Relaxed structures from a DFT study of these cases:
- B on Si's site with added H near the interface of Si3N4 on Si(001)
- B on Si's site near the interface of Si3N4 on Si(001)

They can include metastable forms and reference structures, such as a clean host or a free molecule. Learned potentials proposed many of the starting structures, and made any amorphous part.

A periodic cell (BH19N72Si162), relaxed in r2SCAN:
254
Lattice="11.5491 0 0 0 11.5491 0 0.5542 0.4135 28.1478" pbc="T T T"
N 6.859 3.535 0.023
Si 6.561 8.953 0.041
N 11.396 5.034 0.096
N 6.552 10.641 0.119
H 0.106 5.996 0.282
N 4.035 3.936 0.464
N 4.154 0.224 0.572
Si 9.714 0.46 0.794
Si 9.916 4.563 0.979
Si 9.72 8.472 0.962
Si 2.478 3.46 1.146
Si 5.64 3.798 1.21
Si 2.545 11.518 1.235
Si 2.817 7.718 1.326
Si 5.643 11.413 1.411
Si 5.213 7.83 1.542
Si 9.967 2.368 2.215
Si 2.127 5.658 2.348
Si 9.77 6.392 2.377
Si 5.886 5.804 2.509
Si 9.636 10.202 2.482
Si 5.993 1.914 2.574
Si 2.166 9.63 2.574
Si 2.268 1.801 2.704
Si 5.718 9.672 2.927
Si 8.037 2.151 3.722
Si 0.185 6.045 3.703
Si 0.201 2.137 3.787
Si 7.875 6.041 3.773
Si 0.102 9.868 3.768
Si 3.97 5.761 3.891
Si 7.829 9.835 3.949
Si 4.148 1.919 4.055
Si 3.843 9.719 4.22
Si 0.186 4.095 5.111
Si 7.933 4.065 5.116
Si 0.17 7.911 5.148
Si 0.169 0.209 5.192
Si 7.897 0.256 5.223
Si 7.856 7.874 5.244
Si 4.052 3.914 5.304
Si 3.955 7.686 5.325
Si 4.009 0.107 5.492
Si 9.832 4.037 6.516
Si 9.814 0.159 6.597
Si 2.067 4.012 6.566
Si 6.027 4.012 6.564
Si 2.025 7.826 6.62
Si 5.938 7.818 6.608
Si 9.81 7.838 6.559
Si 2.017 0.183 6.688
Si 6.017 0.166 6.683
Si 9.819 2.127 7.915
Si 9.816 5.921 7.939
Si 2.045 2.131 7.987
Si 5.985 2.123 7.981
Si 2.06 5.909 7.966
Si 5.981 5.908 7.969
Si 2.072 9.748 7.977
Si 5.98 9.739 7.978
Si 9.811 9.75 7.952
Si 4.015 2.127 9.295
Si 7.92 2.117 9.316
Si 11.692 2.122 9.35
Si 4.019 5.927 9.289
Si 7.901 5.908 9.33
Si 11.713 5.902 9.341
Si 7.893 9.719 9.345
Si 4.026 9.751 9.307
Si 11.72 9.722 9.353
Si 4.025 0.159 10.6
Si 7.905 0.161 10.617
Si 11.723 11.698 10.632
Si 4.01 4.037 10.683
Si 7.892 4.013 10.734
Si 11.719 4.027 10.746
Si 4.028 7.819 10.695
Si 7.893 7.794 10.737
Si 11.73 7.79 10.743
Si 5.959 0.192 11.928
Si 9.814 11.648 11.986
Si 2.111 11.721 11.961
Si 2.119 4.043 12.092
Si 5.919 4.021 12.058
Si 9.812 4.015 12.114
Si 2.125 7.797 12.106
Si 5.94 7.788 12.086
Si 9.81 7.768 12.12
Si 9.84 2.01 13.324
Si 2.088 9.812 13.32
Si 6.018 9.825 13.258
Si 2.15 2.072 13.355
Si 5.866 2.069 13.357
Si 9.825 9.742 13.383
Si 5.906 5.869 13.539
Si 2.147 5.897 13.584
Si 9.8 5.885 13.578
Si 7.857 1.98 14.546
Si 4.083 9.943 14.526
Si 11.78 1.968 14.658
Si 7.882 9.72 14.692
Si 11.749 9.775 14.745
Si 3.985 2.091 14.84
Si 7.82 5.815 14.923
Si 11.755 5.893 14.951
Si 4.052 5.868 15.071
Si 4.169 8.139 15.923
Si 7.853 11.695 15.959
Si 7.862 3.71 16.084
Si 11.712 3.794 16.096
Si 3.899 11.672 16.137
Si 11.813 11.698 16.145
Si 7.793 7.839 16.151
Si 11.844 7.919 16.216
Si 3.992 3.798 16.549
B 2.056 11.176 17.049
H 9.653 9.777 17.095
Si 9.737 0.664 17.287
Si 9.798 3.151 17.293
Si 9.763 8.292 17.306
Si 2.39 8.531 17.319
Si 5.978 11.652 17.393
Si 5.92 8.482 17.46
Si 6.151 3.198 17.641
Si 1.815 3.487 17.739
N 2.119 10.155 18.078
N 6.061 10.084 18.189
H 2.53 1.329 18.433
N 6.239 1.522 18.454
N 2.784 7.369 18.532
N 1.735 1.931 18.627
N 5.67 7.321 18.728
H 6.373 6.586 18.757
N 9.786 4.019 18.875
N 6.621 4.323 18.941
N 1.279 4.675 18.947
H 11.586 7.258 18.928
H 6.798 10.057 18.904
Si 4.191 6.805 19.406
N 11.162 9.922 19.418
Si 9.969 11.194 19.412
N 3.986 5.082 19.457
Si 1.373 7.35 19.539
Si 9.847 8.746 19.61
Si 8.204 4.077 19.665
Si 1.291 10.18 19.67
Si 11.303 4.316 19.766
Si 0.826 1.454 20.071
N 8.791 10.119 20.137
N 10.725 0.918 20.224
Si 6.404 1.682 20.213
Si 5.343 4.288 20.193
Si 2.428 4.935 20.298
H 10.09 1.688 20.412
N 1.731 8.796 20.47
N 7.809 2.628 20.61
N 5.086 2.693 20.697
N 0.495 3.009 20.673
N 1.67 11.571 20.695
N 1.74 6.395 20.859
H 4.022 10.246 20.863
N 9.293 7.789 20.974
H 6.136 8.657 21.049
N 8.369 5.067 21.077
N 4.177 7.181 21.177
N 10.926 5.124 21.28
N 5.992 0.568 21.512
Si 2.614 7.786 21.511
H 6.507 5.774 21.6
Si 8.362 9.242 21.593
N 5.765 5.088 21.671
Si 9.566 6.182 21.675
N 6.635 9.237 21.722
N 3.068 4.397 21.828
N 3.996 10.396 21.874
Si 8.281 3.607 21.988
Si 11.232 3.544 22.058
Si 4.877 1.798 22.159
Si 4.277 5.714 22.215
Si 2.658 11.48 22.19
Si 5.708 10.578 22.29
N 3.157 1.586 22.361
N 9.774 2.805 22.373
H 11.586 8.805 22.498
Si 2.493 3.12 22.841
H 11.012 11.604 22.793
N 11.305 7.994 23.038
N 2.411 8.114 23.097
N 0.807 3.062 23.219
N 8.968 9.56 23.228
N 9.272 6.442 23.411
N 7.98 3.826 23.704
N 5.432 2.039 23.816
Si 9.816 8.102 23.825
N 2.087 10.856 23.773
N 10.887 11.546 23.804
N 8.218 0.96 23.853
Si 9.097 2.433 23.896
N 4.21 5.963 23.919
Si 1.109 7.449 23.91
N 6.055 10.83 24.001
N 1.352 5.807 24.092
H 4.428 7.935 24.236
Si 9.226 11.097 24.174
Si 2.668 9.271 24.305
Si 6.585 0.891 24.442
N 3.075 3.539 24.378
H 0.587 5.306 24.536
Si 8.381 5.345 24.474
Si 2.817 5.215 24.747
N 4.3 8.837 24.684
Si 11.976 2.756 24.841
Si 0.799 11.555 24.759
N 7.031 6.314 24.885
Si 5.486 5.651 25.02
N 10.268 2.527 25.067
Si 4.46 2.805 25.069
N 1.408 8.45 25.31
Si 5.558 9.777 25.285
N 1.291 1.497 25.528
N 10.098 8.407 25.548
N 5.234 4.148 25.79
N 11.939 4.095 25.906
N 8.809 10.847 25.851
N 9.109 4.905 26.005
N 11.893 10.724 26.133
N 6.575 1.016 26.187
Si 10.296 3.739 26.245
Si 11.667 9.046 26.249
N 3.922 1.738 26.314
N 6.982 8.847 26.28
Si 8.821 9.233 26.35
Si 6.762 7.084 26.445
N 2.807 5.345 26.489
N 4.744 10.587 26.516
N 5.186 6.528 26.573
Si 2.303 1.723 26.938
Si 5.034 0.64 26.999
H 4.034 10.044 26.989
Si 8 11.944 27.029
Si 4.436 5.069 27.073
Si 1.411 4.582 27.163
H 10.236 3.262 27.624
Si 8.579 5.092 27.678
N 7.784 6.59 27.69
Si 11.997 11.082 27.814
N 9.032 1.331 27.902
N 2.052 3.186 27.938
H 2.986 8.311 28.044
N 11.605 9.254 28.016
N 2.036 11.886 27.99
H 7.756 2.981 28.116
H 8.382 7.319 28.071
N 8.845 9.007 28.059

A periodic cell (BH19N72Si162), relaxed in r2SCAN:
254
Lattice="11.5491 0 0 0 11.5491 0 0.5542 0.4135 28.1478" pbc="T T T"
N 6.855 3.53 0.028
Si 6.56 8.949 0.043
N 11.397 5.027 0.088
N 6.553 10.638 0.12
H 0.106 5.989 0.273
N 4.033 3.939 0.463
N 4.154 0.223 0.57
Si 9.71 0.456 0.802
Si 9.919 4.555 0.977
Si 9.715 8.466 0.971
Si 2.475 3.464 1.145
Si 5.636 3.801 1.215
Si 2.546 11.522 1.239
Si 2.81 7.729 1.332
Si 5.643 11.415 1.412
Si 5.207 7.835 1.547
Si 9.961 2.368 2.222
Si 2.12 5.667 2.35
Si 9.763 6.387 2.377
Si 5.88 5.809 2.513
Si 9.626 10.202 2.487
Si 5.986 1.919 2.581
Si 2.16 9.641 2.583
Si 2.263 1.809 2.708
Si 5.712 9.679 2.931
Si 8.029 2.164 3.732
Si 0.177 6.056 3.707
Si 0.195 2.15 3.795
Si 7.868 6.051 3.778
Si 0.093 9.884 3.775
Si 3.962 5.773 3.895
Si 7.819 9.848 3.959
Si 4.141 1.933 4.062
Si 3.838 9.735 4.227
Si 0.174 4.111 5.12
Si 7.922 4.081 5.126
Si 0.158 0.225 5.202
Si 7.886 0.271 5.234
Si 0.158 7.925 5.152
Si 4.042 3.93 5.312
Si 3.945 7.7 5.329
Si 7.846 7.886 5.25
Si 4 0.124 5.502
Si 9.819 4.063 6.53
Si 9.802 0.182 6.611
Si 2.055 4.034 6.573
Si 6.015 4.035 6.576
Si 2.014 7.846 6.623
Si 5.926 7.837 6.614
Si 9.8 7.859 6.567
Si 2.006 0.203 6.697
Si 6.007 0.187 6.696
Si 9.804 2.153 7.928
Si 5.971 2.149 7.993
Si 2.031 2.155 7.995
Si 2.045 5.933 7.974
Si 5.966 5.933 7.982
Si 9.8 5.95 7.956
Si 2.059 9.768 7.984
Si 5.966 9.756 7.988
Si 9.798 9.77 7.963
Si 3.999 2.156 9.305
Si 7.903 2.152 9.333
Si 7.882 5.949 9.35
Si 4 5.958 9.302
Si 4.011 9.776 9.316
Si 11.679 2.152 9.36
Si 11.701 5.935 9.355
Si 7.879 9.741 9.356
Si 11.709 9.748 9.363
Si 4.007 0.186 10.606
Si 7.885 0.186 10.618
Si 11.71 0.177 10.638
Si 3.99 4.07 10.694
Si 7.874 4.057 10.75
Si 4.005 7.85 10.713
Si 11.706 4.061 10.758
Si 7.871 7.831 10.773
Si 11.719 7.823 10.763
Si 5.94 0.224 11.931
Si 2.096 0.203 11.971
Si 9.794 11.671 11.981
Si 2.102 4.079 12.11
Si 5.896 4.073 12.07
Si 9.8 4.058 12.125
Si 2.11 7.841 12.137
Si 5.904 7.843 12.121
Si 9.802 7.803 12.146
Si 9.817 2.039 13.305
Si 5.855 2.11 13.344
Si 5.953 9.886 13.302
Si 2.136 2.103 13.365
Si 9.811 9.783 13.399
Si 2.068 9.861 13.354
Si 2.134 5.934 13.608
Si 5.877 5.917 13.566
Si 9.803 5.919 13.613
Si 7.842 2.009 14.533
Si 11.744 1.964 14.639
Si 4.027 10.069 14.61
Si 7.851 9.751 14.684
Si 3.991 2.132 14.831
Si 11.725 9.83 14.773
Si 7.805 5.851 14.93
Si 11.766 5.933 15.007
Si 4.022 5.948 15.113
Si 7.806 11.722 15.94
Si 4.115 8.242 15.973
Si 7.864 3.738 16.072
Si 11.697 3.772 16.085
Si 3.807 0.263 16.25
Si 7.765 7.876 16.151
Si 11.807 11.734 16.177
Si 11.849 7.994 16.258
Si 4.017 3.818 16.536
H 9.605 9.787 17.14
Si 9.695 0.654 17.256
Si 9.787 3.133 17.282
Si 9.741 8.297 17.305
Si 2.365 8.749 17.396
B 1.97 11.669 17.426
Si 5.938 11.704 17.381
Si 5.901 8.542 17.468
Si 6.17 3.22 17.638
Si 1.842 3.364 17.663
N 6.049 10.141 18.19
N 2.098 10.334 18.22
N 6.249 1.556 18.449
N 1.788 1.537 18.498
N 2.788 7.474 18.537
N 5.671 7.386 18.748
H 6.387 6.666 18.79
N 9.807 3.991 18.868
N 6.652 4.341 18.938
N 1.354 4.507 18.932
H 11.592 7.192 18.887
H 6.806 10.12 18.884
H 2.709 1.529 18.961
N 4.023 5.12 19.428
Si 4.187 6.856 19.401
N 11.127 9.892 19.437
Si 9.903 11.136 19.363
Si 1.366 7.364 19.515
Si 9.826 8.702 19.611
Si 8.227 4.07 19.663
Si 11.335 4.243 19.741
Si 1.249 10.171 19.747
Si 0.733 1.328 20.103
N 8.741 10.062 20.112
N 10.634 0.867 20.19
Si 6.41 1.69 20.202
Si 5.372 4.314 20.179
H 10.016 1.66 20.33
Si 2.479 4.919 20.253
N 1.651 8.763 20.523
N 7.821 2.619 20.603
N 0.504 2.908 20.637
N 5.095 2.712 20.687
N 1.744 6.356 20.795
N 1.578 11.536 20.826
H 3.997 10.252 20.869
N 9.301 7.753 20.986
H 6.136 8.687 21.01
N 8.401 5.044 21.081
N 4.158 7.185 21.182
N 10.964 5.058 21.255
N 5.989 0.568 21.495
Si 2.58 7.747 21.515
H 6.522 5.796 21.602
Si 8.35 9.211 21.593
N 5.782 5.107 21.661
Si 9.604 6.145 21.678
N 6.622 9.22 21.73
N 3.086 4.388 21.802
N 3.989 10.401 21.88
Si 11.25 3.481 22.032
Si 8.303 3.583 21.985
Si 4.889 1.801 22.151
Si 4.287 5.718 22.207
Si 2.657 11.474 22.241
N 3.172 1.581 22.35
Si 5.704 10.575 22.285
N 9.788 2.767 22.367
H 11.591 8.77 22.483
Si 2.509 3.115 22.825
H 11.034 11.536 22.801
N 11.308 7.972 23.042
N 2.408 8.089 23.104
N 0.824 3.037 23.202
N 8.965 9.534 23.226
N 9.298 6.407 23.414
N 7.997 3.801 23.697
N 5.442 2.033 23.809
Si 9.819 8.079 23.827
N 2.104 10.843 23.812
N 10.895 11.513 23.811
N 8.225 0.939 23.85
Si 9.11 2.407 23.893
N 4.219 5.951 23.912
Si 1.106 7.432 23.924
N 6.053 10.823 23.995
N 1.359 5.789 24.081
H 4.44 7.922 24.232
Si 9.228 11.074 24.175
Si 2.672 9.247 24.316
Si 6.59 0.881 24.439
N 3.083 3.531 24.365
H 0.597 5.278 24.516
Si 8.393 5.319 24.473
Si 2.826 5.205 24.741
N 4.305 8.822 24.685
Si 11.99 2.745 24.83
Si 0.801 11.539 24.777
N 7.045 6.296 24.88
Si 5.495 5.639 25.014
N 10.283 2.509 25.06
Si 4.466 2.795 25.064
N 1.407 8.432 25.322
Si 5.561 9.768 25.281
N 1.295 1.487 25.529
N 10.1 8.395 25.551
N 5.237 4.138 25.786
N 11.948 4.086 25.892
N 8.81 10.834 25.852
N 9.111 4.875 26.007
N 11.893 10.712 26.149
N 6.578 1.007 26.183
Si 10.308 3.717 26.244
N 3.925 1.73 26.309
N 6.984 8.837 26.277
Si 11.666 9.034 26.262
Si 6.771 7.073 26.439
Si 8.821 9.222 26.353
N 2.813 5.338 26.481
N 4.749 10.578 26.514
N 5.194 6.518 26.564
Si 2.307 1.717 26.939
Si 5.037 0.632 26.997
H 4.045 10.033 26.994
Si 8.003 11.936 27.029
Si 4.441 5.063 27.068
Si 1.415 4.575 27.154
H 10.268 3.248 27.626
Si 8.582 5.078 27.677
N 7.794 6.58 27.683
Si 11.998 11.074 27.828
N 9.037 1.325 27.897
N 2.056 3.182 27.934
H 2.982 8.327 28.049
N 11.603 9.244 28.029
N 2.037 11.884 27.994
H 7.747 2.975 28.123
H 8.383 7.309 28.074
N 8.842 9 28.063

A periodic cell (BH19N72Si162), relaxed in r2SCAN:
254
Lattice="11.5491 0 0 0 11.5491 0 0.5542 0.4135 28.1478" pbc="T T T"
N 6.863 3.53 0.029
Si 6.568 8.949 0.04
N 11.406 5.028 0.088
N 6.563 10.638 0.123
H 0.105 5.995 0.263
N 4.04 3.94 0.461
N 4.16 0.224 0.571
Si 9.718 0.457 0.798
Si 9.928 4.556 0.977
Si 9.724 8.468 0.967
Si 2.482 3.464 1.141
Si 5.641 3.8 1.212
Si 2.551 11.522 1.236
Si 2.813 7.726 1.326
Si 5.648 11.414 1.411
Si 5.211 7.834 1.541
Si 9.967 2.368 2.22
Si 2.124 5.665 2.344
Si 9.769 6.388 2.374
Si 5.883 5.809 2.507
Si 9.631 10.203 2.482
Si 5.989 1.917 2.577
Si 2.162 9.639 2.576
Si 2.266 1.809 2.703
Si 5.714 9.677 2.928
Si 8.032 2.161 3.725
Si 0.181 6.054 3.702
Si 0.199 2.147 3.792
Si 7.871 6.049 3.77
Si 0.096 9.881 3.77
Si 3.964 5.771 3.888
Si 7.822 9.847 3.952
Si 4.143 1.93 4.057
Si 3.838 9.732 4.221
Si 0.174 4.108 5.114
Si 7.921 4.078 5.117
Si 0.159 7.923 5.146
Si 0.158 0.222 5.198
Si 7.887 0.268 5.227
Si 7.845 7.885 5.242
Si 4.041 3.927 5.303
Si 3.943 7.698 5.322
Si 3.999 0.12 5.495
Si 9.816 4.059 6.52
Si 9.8 0.178 6.605
Si 2.055 4.03 6.565
Si 6.013 4.03 6.565
Si 2.014 7.843 6.616
Si 5.924 7.834 6.604
Si 9.798 7.856 6.557
Si 2.006 0.199 6.691
Si 6.006 0.183 6.688
Si 9.8 2.151 7.92
Si 9.791 5.946 7.944
Si 5.967 2.145 7.984
Si 2.028 2.151 7.987
Si 2.043 5.928 7.965
Si 5.959 5.928 7.968
Si 2.057 9.763 7.978
Si 5.962 9.752 7.979
Si 9.794 9.765 7.955
Si 3.996 2.153 9.297
Si 7.898 2.15 9.324
Si 7.87 5.944 9.337
Si 11.692 5.928 9.334
Si 3.998 5.952 9.292
Si 7.873 9.734 9.347
Si 4.008 9.769 9.309
Si 11.676 2.15 9.35
Si 11.705 9.741 9.354
Si 3.999 0.182 10.595
Si 7.881 0.181 10.604
Si 11.702 0.173 10.625
Si 3.985 4.066 10.688
Si 7.865 4.055 10.741
Si 11.699 4.061 10.742
Si 4.001 7.842 10.705
Si 11.708 7.808 10.744
Si 7.856 7.822 10.763
Si 5.935 0.22 11.915
Si 2.088 0.201 11.959
Si 9.785 11.667 11.968
Si 2.092 4.089 12.096
Si 5.889 4.073 12.068
Si 9.793 4.058 12.109
Si 2.098 7.814 12.116
Si 5.893 7.834 12.123
Si 9.79 7.781 12.122
Si 9.807 2.04 13.285
Si 2.099 2.112 13.342
Si 5.843 2.099 13.33
Si 2.026 9.836 13.312
Si 5.936 9.89 13.293
Si 9.795 9.762 13.364
Si 2.136 5.93 13.618
Si 5.865 5.91 13.578
Si 9.809 5.91 13.604
Si 7.834 2.031 14.52
Si 11.719 1.974 14.636
Si 3.978 10.029 14.569
Si 7.846 9.716 14.663
Si 11.696 9.806 14.744
Si 3.967 2.187 14.797
Si 7.811 5.837 14.915
Si 11.766 5.92 15.01
Si 4.022 5.933 15.148
Si 7.923 11.711 15.875
Si 4.115 8.256 15.999
Si 3.463 0.286 16.061
Si 7.889 3.739 16.078
Si 11.741 3.771 16.101
Si 7.79 7.852 16.142
Si 11.771 11.71 16.137
Si 11.853 7.991 16.25
Si 3.99 3.766 16.604
H 4.817 11.761 16.948
H 9.603 9.788 17.137
Si 9.73 0.67 17.286
Si 9.817 3.143 17.283
Si 9.754 8.301 17.309
Si 2.355 8.786 17.406
Si 5.948 8.523 17.465
Si 6.316 11.67 17.517
B 1.862 11.752 17.509
Si 6.207 3.218 17.646
Si 1.806 3.189 17.738
N 6.205 10.104 18.23
N 2.069 10.364 18.227
N 1.582 1.517 18.428
N 6.385 1.543 18.495
N 2.799 7.489 18.525
N 5.677 7.377 18.737
H 6.405 6.673 18.824
N 9.822 3.992 18.869
N 6.677 4.334 18.947
N 1.368 4.465 18.924
H 11.609 7.178 18.867
H 6.86 9.997 19.018
N 4.041 5.113 19.416
Si 4.19 6.851 19.392
N 11.128 9.885 19.449
Si 9.921 11.146 19.411
Si 1.377 7.356 19.504
Si 9.828 8.707 19.618
Si 8.254 4.07 19.679
Si 11.357 4.228 19.748
Si 1.252 10.176 19.769
Si 0.778 1.335 20.023
N 8.738 10.064 20.123
N 10.656 0.85 20.249
Si 5.386 4.309 20.18
Si 2.491 4.892 20.233
Si 6.459 1.695 20.255
H 10.044 1.636 20.434
N 1.652 8.75 20.518
N 7.855 2.63 20.634
N 0.507 2.894 20.64
N 5.13 2.707 20.693
N 1.765 6.34 20.772
N 1.585 11.533 20.825
H 4.014 10.258 20.871
N 9.308 7.754 20.99
N 8.417 5.054 21.091
H 6.112 8.624 21.094
N 4.17 7.185 21.172
N 10.981 5.055 21.258
N 6.016 0.564 21.517
Si 2.587 7.736 21.506
H 6.537 5.796 21.599
Si 8.355 9.204 21.605
N 5.794 5.111 21.657
Si 9.629 6.147 21.684
N 6.628 9.213 21.747
N 3.103 4.383 21.794
N 4.002 10.405 21.882
Si 11.27 3.471 22.03
Si 8.325 3.6 22.006
Si 4.897 1.797 22.155
Si 4.296 5.714 22.2
Si 2.659 11.479 22.224
Si 5.711 10.572 22.298
N 3.187 1.58 22.354
N 9.803 2.781 22.391
H 11.599 8.772 22.482
Si 2.521 3.113 22.82
H 11.038 11.565 22.797
N 11.317 7.971 23.037
N 2.418 8.086 23.095
N 0.839 3.038 23.208
N 8.976 9.535 23.233
N 9.314 6.409 23.421
N 8.005 3.807 23.713
N 5.454 2.035 23.813
Si 9.832 8.081 23.83
N 2.113 10.843 23.805
N 10.904 11.521 23.808
N 8.235 0.942 23.858
Si 9.12 2.411 23.907
N 4.232 5.952 23.907
Si 1.117 7.432 23.919
N 6.062 10.824 24.006
N 1.372 5.79 24.074
H 4.447 7.92 24.237
Si 9.241 11.079 24.177
Si 2.68 9.25 24.304
Si 6.6 0.883 24.443
N 3.097 3.533 24.361
H 0.608 5.274 24.5
Si 8.407 5.324 24.482
Si 2.838 5.205 24.735
N 4.312 8.823 24.683
Si 11.999 2.745 24.831
Si 0.813 11.54 24.77
N 7.057 6.3 24.884
Si 5.507 5.641 25.012
N 10.293 2.507 25.076
Si 4.477 2.798 25.063
N 1.417 8.433 25.315
Si 5.566 9.768 25.286
N 1.306 1.488 25.529
N 10.111 8.396 25.553
N 5.248 4.141 25.786
N 11.96 4.09 25.89
N 8.822 10.836 25.855
N 9.125 4.881 26.016
N 11.903 10.713 26.144
N 6.586 1.008 26.188
Si 10.322 3.723 26.25
N 3.935 1.733 26.31
N 6.993 8.839 26.281
Si 11.678 9.035 26.257
Si 6.779 7.075 26.442
Si 8.832 9.224 26.353
N 2.822 5.34 26.477
N 4.757 10.578 26.521
N 5.202 6.521 26.563
Si 2.315 1.719 26.936
Si 5.044 0.634 26.997
H 4.041 10.039 26.991
Si 8.011 11.937 27.03
Si 4.449 5.065 27.065
Si 1.425 4.579 27.151
H 10.29 3.259 27.635
Si 8.589 5.081 27.682
N 7.798 6.581 27.69
Si 12.006 11.077 27.822
N 9.041 1.331 27.899
N 2.063 3.185 27.932
H 2.985 8.324 28.044
N 11.613 9.247 28.026
N 2.044 11.886 27.992
H 7.757 2.976 28.122
H 8.392 7.31 28.076
N 8.851 9 28.063
